{"compound": "L12 InMg3", "space_group": "Pm-3m, No. 221", "system": "neutral In self-interstitial, 32-atom supercell, In-rich conditions", "method": "MACE-MPA-0 (machine-learned potential)", "formation energy [eV]": 1.9}